Q: What does PBE+D3(BJ) give for a neutral vacancy on the Te sublattice (next to 1 Bi and 5 Sb) in Bi1 Sb3 Se2 Te4 [P1, No. 1] (30-atom supercell)?
A: The average outward movement of the atoms coordinating the defect site is -0.137 Å and the maximum atomic displacement in the host lattice is 0.462 Å.

Task: estimate the vdW-DF-C09 result for Hf4TiC5 [R-3m].
Answer: D(E) averaged from about 0.4 eV below to about 0.4 eV above EF 0.157 states/eV per atom

Q: What does HSE06+D3(BJ) give for Ca1 O2 Sr1 (11-20) [P-6m2, No. 187] (film thickness 8.5 Å)?
A: The theoretical direct band gap is 1.905 eV.

Q: What does PET-OMAD-S (machine-learned potential) give for a nanosheet of As1 P1 Si2?
A: The heat of formation is -0.09 eV atom⁻¹.